Simulation summary

## tetragonal Mg2GeSiP4 [I-4, #82]
HSE06 results
computed smallest direct gap: 2.10 eV